DFT results

Q: What does r2SCAN give for a suspended (110)-oriented film, 0.47 nm in thickness, of tantalum (Im3̄m) ([11̄1̄] transport, 2 ML slab, 300 K) (remark: not checked against measurements)?
A: The ballistic conductance per unit width G/W is 10.5 G₀/nm, the ballistic electrical conductance divided by cross-section area is 1.73 ×10¹⁵ S/m², the (G_bal/A)/(G_bal/A)_bulk is 1.02 and the σ/σ_bulk (same constant τ) is 0.876.

Task: estimate the r2SCAN result for a suspended (110)-oriented film, 1.21 nm in thickness, of nickel monoaluminide (Pm3̄m) (6 layers of atoms, upper face decorated with ordered fluorine adatoms (8.6 nm⁻²), J ∥ [11̄0], T = 300 K) (remark: not checked against measurements).
Answer: ballistic conductance per unit width G/W 14.4 G₀/nm, ballistic electrical conductance divided by cross-section area 0.917 ×10¹⁵ S/m², (G_bal/A)/(G_bal/A)_bulk 0.892, σ/σ_bulk (same constant τ) 0.676 and ballistic conductance relative to the clean film along the same crystal direction 1.05

Q: What does RPBE on rescaled r2SCAN geometries give for a suspended (110)-oriented film, 1.71 nm in thickness, of nickel disilicide (Fm3̄m) ([11̄0] transport, 9 ML slab, 300 K) (remark: not checked against measurements)?
A: The ballistic conductance per unit width G/W is 10.4 G₀/nm, the ballistic electrical conductance divided by cross-section area is 0.464 ×10¹⁵ S/m², the (G_bal/A)/(G_bal/A)_bulk is 0.779 and the σ/σ_bulk (same constant τ) is 0.603.

Task: estimate the PBEsol on rescaled r2SCAN geometries result for a suspended (100)-oriented film, 0.71 nm in thickness, of cobalt disilicide (Fm3̄m) (5-atomic-layer slab, Si termination on both surfaces, ordered H overlayer adsorbed on the upper one at a coverage of 7.1 atoms/nm², 300 K, current ∥ [001]) (remark: not checked against measurements).
Answer: ballistic conductance per unit width G/W 6.66 G₀/nm, ballistic electrical conductance divided by cross-section area 0.729 ×10¹⁵ S/m², (G_bal/A)/(G_bal/A)_bulk 0.905, σ/σ_bulk (same constant τ) 0.714 and ballistic conductance relative to the clean film along the same crystal direction 0.892

Q: What does r2SCAN give for a suspended (110)-oriented film, 0.68 nm in thickness, of iridium (Fm3̄m) (5 layers of atoms, upper face decorated with ordered oxygen adatoms (9.5 nm⁻²), J ∥ [001], T = 300 K) (remark: not checked against measurements)?
A: The width-normalised ballistic conductance for a chemical potential shift of -0.2 eV is 9.03 G₀/nm, the width-normalised ballistic conductance for a chemical potential shift of -0.1 eV is 7.16 G₀/nm, the width-normalised ballistic conductance for a chemical potential shift of +0.1 eV is 7.76 G₀/nm and the width-normalised ballistic conductance for a chemical potential shift of +0.2 eV is 11.0 G₀/nm.

Q: What does RPBE on rescaled r2SCAN geometries give for a suspended (111)-oriented film, 1.43 nm in thickness, of gold (Fm3̄m) ([101̄] transport, 6 ML slab, 300 K) (remark: not checked against measurements)?
A: The width-normalised ballistic conductance for a chemical potential shift of -0.2 eV is 16.2 G₀/nm, the width-normalised ballistic conductance for a chemical potential shift of -0.1 eV is 16.5 G₀/nm, the width-normalised ballistic conductance for a chemical potential shift of +0.1 eV is 16.6 G₀/nm and the width-normalised ballistic conductance for a chemical potential shift of +0.2 eV is 16.8 G₀/nm.

Q: What does PBEsol + non-self-consistent spin-orbit coupling on rescaled r2SCAN geometries give for a suspended (111)-oriented film, 3.03 nm in thickness, of AlIr (Pm3̄m) (35-atomic-layer slab, Al termination on both surfaces, 300 K, current ∥ [12̄1]) (remark: not checked against measurements)?
A: The width-normalised ballistic conductance for a chemical potential shift of -0.2 eV is 12.3 G₀/nm, the width-normalised ballistic conductance for a chemical potential shift of -0.1 eV is 12.0 G₀/nm, the width-normalised ballistic conductance for a chemical potential shift of +0.1 eV is 11.4 G₀/nm and the width-normalised ballistic conductance for a chemical potential shift of +0.2 eV is 12.0 G₀/nm.

Q: What does RPBE on rescaled r2SCAN geometries give for a suspended (110)-oriented film, 0.9 nm in thickness, of tungsten (Im3̄m) ([001] transport, 4 ML slab, 300 K) (remark: not checked against measurements)?
A: The width-normalised ballistic conductance for a chemical potential shift of -0.2 eV is 15.7 G₀/nm, the width-normalised ballistic conductance for a chemical potential shift of -0.1 eV is 16.2 G₀/nm, the width-normalised ballistic conductance for a chemical potential shift of +0.1 eV is 16.4 G₀/nm and the width-normalised ballistic conductance for a chemical potential shift of +0.2 eV is 17.2 G₀/nm.

Task: estimate the PBEsol on rescaled r2SCAN geometries result for a suspended (0001)-oriented film, 1.11 nm in thickness, of molybdenum phosphide (P6̄m2) (7-atomic-layer slab, P termination on both surfaces, 300 K, current ∥ [112̄0]) (remark: not checked against measurements).
Answer: width-normalised ballistic conductance for a chemical potential shift of -0.2 eV 8.47 G₀/nm, width-normalised ballistic conductance for a chemical potential shift of -0.1 eV 4.91 G₀/nm, width-normalised ballistic conductance for a chemical potential shift of +0.1 eV 6.30 G₀/nm and width-normalised ballistic conductance for a chemical potential shift of +0.2 eV 8.89 G₀/nm

Q: What does RPBE on rescaled PBEsol geometries give for a suspended (100)-oriented film, 1.76 nm in thickness, of platinum (Fm3̄m) ([011] transport, 9 ML slab, 300 K) (remark: not checked against measurements)?
A: The ballistic conductance per unit width G/W is 36.4 G₀/nm, the ballistic electrical conductance divided by cross-section area is 1.57 ×10¹⁵ S/m², the (G_bal/A)/(G_bal/A)_bulk is 0.781 and the σ/σ_bulk (same constant τ) is 0.579.

Task: estimate the PBEsol on rescaled r2SCAN geometries result for a suspended (111)-oriented film, 0.71 nm in thickness, of scandium trialuminide (Pm3̄m) (3 layers of atoms, upper face decorated with ordered nitrogen adatoms (3.5 nm⁻²), J ∥ [101̄], T = 300 K) (remark: not checked against measurements).
Answer: ballistic conductance per unit width G/W 3.78 G₀/nm, ballistic electrical conductance divided by cross-section area 0.415 ×10¹⁵ S/m², (G_bal/A)/(G_bal/A)_bulk 0.720, σ/σ_bulk (same constant τ) 0.314 and ballistic conductance relative to the clean film along the same crystal direction 1.25

Task: estimate the r2SCAN result for a free-standing 1.05 nm thick (110) film of RuAl (Pm-3m) (5 atomic layers, with 7.9 H atoms/nm² adsorbed in an ordered layer on the top face, 300 K, current along [1-10]) (remark: not checked against measurements; magnetic here, unlike the bulk, perhaps spuriously; functionals differ widely on its moments).
Answer: width-normalised ballistic conductance for a chemical potential shift of -0.2 eV 13.2 G₀/nm, width-normalised ballistic conductance for a chemical potential shift of -0.1 eV 11.6 G₀/nm, width-normalised ballistic conductance for a chemical potential shift of +0.1 eV 8.74 G₀/nm and width-normalised ballistic conductance for a chemical potential shift of +0.2 eV 7.74 G₀/nm